Computed values

rev-vdW-DF2 gives the Ir(211) surface with adsorbed single Ir atoms (1.09 nm² cell) (remark: not checked against measurements) a mean formation energy per adsorbate (0.9 per nm², against Ir(s)) of 0.52 eV, a mean formation energy per adsorbate (5.5 per nm², against Ir(s)) of 0.03 eV, a mean formation energy per adsorbate (11.0 per nm², against Ir(s)) of 0.04 eV, a mean formation energy per adsorbate (16.4 per nm², against Ir(s)) of 0.03 eV and a mean formation energy per adsorbate (18.3 per nm², against Ir(s)) of 0.28 eV.
RPBE//rev-vdW-DF2 gives an adlayer of atomic Si on Si/Ti-terminated C54-TiSi2(131) (axes a < b < c) (1.11 nm² cell) (remark: not checked against measurements) a mean formation energy per adsorbate (0.9 per nm², against SiH4(g) and H2(g)) of -0.61 eV, a mean formation energy per adsorbate (2.7 per nm², against SiH4(g) and H2(g)) of -0.54 eV, a mean formation energy per adsorbate (8.1 per nm², against SiH4(g) and H2(g)) of -0.14 eV, a mean formation energy per adsorbate (10.9 per nm², against SiH4(g) and H2(g)) of -0.12 eV, a mean formation energy per adsorbate (13.6 per nm², against SiH4(g) and H2(g)) of -0.10 eV and a mean formation energy per adsorbate (16.3 per nm², against SiH4(g) and H2(g)) of 0.02 eV.
r2SCAN+rVV10//rev-vdW-DF2 predicts that O adlayer on the Si-terminated NbSi₂(10-12) surface (1.53 nm² cell) (remark: not checked against measurements; the surface itself rearranges; at best metastable in rev-vdW-DF2; may be far too high, as forms that rebuild the surface were set aside) has a mean formation energy per adsorbate (21.5 per nm², against O2(g)) of -3.73 eV.
r2SCAN+rVV10//rev-vdW-DF2 predicts that an adlayer of acac on Si-terminated NiSi2(111) (1.15 nm² cell, acac: acetylacetonate) (remark: not checked against measurements; the surface itself rearranges; a forced packing, past saturation) has a mean formation energy per adsorbate (6.1 per nm², against CH4(g), H2O(g) and H2(g)) of 5.92 eV.
optB88-vdW//rev-vdW-DF2 gives P adlayer on the Si-terminated CoSi₂(111) surface (1.12 nm² cell) (remark: not checked against measurements) a mean formation energy per adsorbate (16.1 per nm², against PH3(g) and H2(g)) of -0.41 eV.
rev-vdW-DF2 predicts that an adlayer of ZrCp on Si-terminated ZrSi2(021) (axes c < a < b) (1.53 nm² cell) (remark: not checked against measurements) has a mean formation energy per adsorbate (0.7 per nm², against Zr(s), CH4(g) and H2(g)) of 2.78 eV, a mean formation energy per adsorbate (1.3 per nm², against Zr(s), CH4(g) and H2(g)) of 2.79 eV, a mean formation energy per adsorbate (2.0 per nm², against Zr(s), CH4(g) and H2(g)) of 2.87 eV, a mean formation energy per adsorbate (2.6 per nm², against Zr(s), CH4(g) and H2(g)) of 3.07 eV, a mean formation energy per adsorbate (3.3 per nm², against Zr(s), CH4(g) and H2(g)) of 3.36 eV and a mean formation energy per adsorbate (3.9 per nm², against Zr(s), CH4(g) and H2(g)) of 3.58 eV.
RPBE//rev-vdW-DF2 predicts that atomic Si overlayer on Mo₅Si₃(110), Si-terminated surface (1.01 nm² cell) (remark: not checked against measurements) has a mean formation energy per adsorbate (17.9 per nm², against SiH4(g) and H2(g)) of 0.15 eV.
rev-vdW-DF2 predicts that an adlayer of atomic P on Mo(110) (1.12 nm² cell) (remark: at best metastable in rev-vdW-DF2; a forced packing, past saturation) has a mean formation energy per adsorbate (17.8 per nm², against PH3(g) and H2(g)) of -0.96 eV.
r2SCAN+rVV10//rev-vdW-DF2 gives the (100) facet of δ-Ni₂Si (b < a < c setting), Ni-terminated, with adsorbed CHC (1.05 nm² cell) (remark: not checked against measurements; the surface itself rearranges) a mean formation energy per adsorbate (8.6 per nm², against CH4(g) and H2(g)) of 3.89 eV.
r2SCAN+rVV10//rev-vdW-DF2 gives an adlayer of CH3C on Al/Co-terminated CoAl(110) (0.91 nm² cell) (remark: not checked against measurements; a forced packing, past saturation; the energy of spin polarization is rev-vdW-DF2's; the slab's lower magnetic state isn't used) a mean formation energy per adsorbate (9.9 per nm², against CH4(g) and H2(g)) of 2.25 eV.
RPBE//rev-vdW-DF2 gives the CN adlayer on the Si-terminated (10-11) surface of hexagonal MoSi₂ (1.07 nm² cell) (remark: not checked against measurements; the surface itself rearranges; at best metastable in rev-vdW-DF2; may be far too high, as forms that rebuild the surface were set aside) a mean formation energy per adsorbate (13.1 per nm², against CH4(g), NH3(g) and H2(g)) of 3.23 eV and a mean formation energy per adsorbate (15.0 per nm², against CH4(g), NH3(g) and H2(g)) of 3.66 eV.
optB88-vdW//rev-vdW-DF2 predicts that atomic chlorine adsorbed as a layer on Rh(211) (1.07 nm² cell) (remark: the surface itself rearranges) has a mean formation energy per adsorbate (11.2 per nm², against Cl2(g)) of -1.58 eV, a mean formation energy per adsorbate (12.2 per nm², against Cl2(g)) of -1.48 eV, a mean formation energy per adsorbate (13.1 per nm², against Cl2(g)) of -1.39 eV and a mean formation energy per adsorbate (15.0 per nm², against Cl2(g)) of -1.13 eV.
RPBE//rev-vdW-DF2 predicts that an adlayer of Cp on Ni/Si-terminated NiSi(010) (axes b < a < c) (1.73 nm² cell) (remark: not checked against measurements; at best metastable in rev-vdW-DF2) has a mean formation energy per adsorbate (4.6 per nm², against CH4(g) and H2(g)) of 7.23 eV.
RPBE//rev-vdW-DF2 gives atomic chlorine adsorbed as a layer on Ru(0001) (1.02 nm² cell) a mean formation energy per adsorbate (1.0 per nm², against Cl2(g)) of -2.10 eV, a mean formation energy per adsorbate (2.9 per nm², against Cl2(g)) of -2.10 eV, a mean formation energy per adsorbate (3.9 per nm², against Cl2(g)) of -2.10 eV, a mean formation energy per adsorbate (5.9 per nm², against Cl2(g)) of -1.99 eV, a mean formation energy per adsorbate (6.9 per nm², against Cl2(g)) of -1.92 eV and a mean formation energy per adsorbate (7.9 per nm², against Cl2(g)) of -1.78 eV.
rev-vdW-DF2 predicts that a NH₂ adlayer on the Si-terminated IrSi(011) surface (axes b < a < c) (1.57 nm² cell) (remark: not checked against measurements; the surface itself rearranges) has a mean formation energy per adsorbate (7.6 per nm², against NH3(g) and H2(g)) of -0.64 eV, a mean formation energy per adsorbate (10.2 per nm², against NH3(g) and H2(g)) of -0.46 eV, a mean formation energy per adsorbate (12.7 per nm², against NH3(g) and H2(g)) of -0.29 eV and a mean formation energy per adsorbate (13.3 per nm², against NH3(g) and H2(g)) of -0.23 eV.
r2SCAN+rVV10//rev-vdW-DF2 predicts that an adsorbate layer of Al(CH₃) on Al₃Ta(110) with Al termination (1.4 nm² cell) (remark: not checked against measurements) has a mean formation energy per adsorbate (12.2 per nm², against Al(s), CH4(g) and H2(g)) of 0.73 eV.